First-principles data

Crystal	Case	Theory	Remark	Thermochemical reaction threshold ΔE(0 K) [eV]
the gas-phase dissociative electron attachment e⁻ + TeO2Cl2 → TeOCl2 + O⁻	-	r2SCAN-D4//ωB97X-D3(BJ)	not checked against measurements	0.61
Au⁻ formation via the gas-phase ion-pair process Au(C$_{2}$H$_{4}$) + e → Au⁻ + C$_{2}$H$_{4}$⁺ + e	-	r2SCAN-D4//ωB97X-D3(BJ)	not checked against measurements	8.71
gas-phase dissociative electron attachment e⁻ + SiH2Me2 → SiHMe2⁻ + H	-	CCSD(T)//ωB97X-D3(BJ)	not checked against measurements	3.00
gas-phase ion-pair dissociation e⁻ + AlCl2(SH) → AlCl(SH)⁺ + Cl⁻ + e⁻	-	PBE0-D3(BJ)//ωB97X-D3(BJ)	not checked against measurements	8.90
the gas-phase dissociative electron attachment e⁻ + ZrCpBr2 → ZrCpBr + Br⁻	-	B2GP-PLYP-D3(BJ)//ωB97X-D3(BJ)	not checked against measurements	1.31
electron-induced loss of a singly charged oxygen cation from gas-phase NiOCl leaving neutral NiCl and 2 free electrons	-	B2GP-PLYP-D3(BJ)//ωB97X-D3(BJ)	not checked against measurements; spin-contaminated; an electronic state is unsure	17.26
gas-phase dissociative electron attachment e⁻ + SnMeI3 → SnMeI2⁻ + I	-	ωB97M-V//ωB97X-D3(BJ)	not checked against measurements	-0.77
gas-phase dissociative electron attachment e⁻ + TaF4(NHtBu) → TaF3(NHtBu)⁻ + F	-	PBE0-D3(BJ)//ωB97X-D3(BJ)	not checked against measurements	4.86
gas-phase dissociative ionization e⁻ + HfF4(thf) → HfF3(thf)⁺ + F + 2 e⁻	thf: tetrahydrofuran	PBE0-D3(BJ)//ωB97X-D3(BJ)	not checked against measurements	12.17
reaction ClO$_{2}$F(g) + e⁻ → ClOF⁻(g) + O(g)	-	r2SCAN-D4//ωB97X-D3(BJ)	not checked against measurements	0.30
gas-phase dissociative ionization e⁻ + AlF3(PMe3) → AlF3 + PMe3⁺ + 2 e⁻	-	B2GP-PLYP-D3(BJ)//ωB97X-D3(BJ)	not checked against measurements	9.24
the gas-phase ion-pair formation e⁻ + SiF2BrI → SiFBrI⁺ + F⁻ + e⁻	-	B2GP-PLYP-D3(BJ)//ωB97X-D3(BJ)	not checked against measurements	10.78
the gas-phase dissociative ionization e⁻ + CH3F → CH3 + F⁺ + 2 e⁻	-	r2SCAN-D4//ωB97X-D3(BJ)	-	22.04
formation of the Ni(PF$_{3}$)⁺/PF$_{3}$⁻ ion pair in electron collisions with free Ni(PF$_{3}$)$_{2}$ molecules	-	ωB97M-V//ωB97X-D3(BJ)	not checked against measurements; the double hybrid and the other functionals disagree	8.91
electron-induced loss of a singly charged chlorine cation from gas-phase NbCl$_{2}$ leaving neutral NbCl and 2 free electrons	-	B2GP-PLYP-D3(BJ)//ωB97X-D3(BJ)	not checked against measurements	18.00
gas-phase dissociative ionization e⁻ + tBuCOOH → tBu⁺ + HOCO + 2 e⁻	parent molecule: pivalic acid	B2GP-PLYP-D3(BJ)//ωB97X-D3(BJ)	this method's mean absolute error is over its lab check's limit	10.47
gas-phase dissociative electron attachment e⁻ + Hf(OtBu)2 → Hf(OtBu) + OtBu⁻	-	PBE0-D3(BJ)//ωB97X-D3(BJ)	not checked against measurements	3.48
gas-phase ion-pair formation e⁻ + CH2OMe → OCH3⁺ (rearranged) + CH2⁻ + e⁻	parent molecule: methoxymethyl radical	r2SCAN-D4//ωB97X-D3(BJ)	not checked against measurements	10.81
the gas-phase dissociative ionization e⁻ + NH2F → NHF⁺ + H + 2 e⁻	-	B2GP-PLYP-D3(BJ)//ωB97X-D3(BJ)	not checked against measurements; a ground state's spin is unsure	15.53
the gas-phase dissociative ionization e⁻ + LaCl2(OMe) → LaCl(OMe) + Cl⁺ + 2 e⁻	-	CCSD(T)//ωB97X-D3(BJ)	not checked against measurements	18.17
the gas-phase dissociative ionization e⁻ + GeF2(OH)2 → GeF(OH)2 + F⁺ + 2 e⁻	-	CCSD(T)//ωB97X-D3(BJ)	not checked against measurements	22.88
reaction POF$_{3}$(g) + e⁻ → PF$_{3}$⁻(g) + O(g)	-	B2GP-PLYP-D3(BJ)//ωB97X-D3(BJ)	not checked against measurements	5.84
the gas-phase dissociative electron attachment e⁻ + Sn(iPr)(NMe2) → Sn(iPr)⁻ + NMe2	-	B2GP-PLYP-D3(BJ)//ωB97X-D3(BJ)	not checked against measurements	1.82
the gas-phase dissociative ionization e⁻ + TiCl2(OtBu) → TiCl(OtBu)⁺ + Cl + 2 e⁻	-	ωB97M-V//ωB97X-D3(BJ)	not checked against measurements	11.65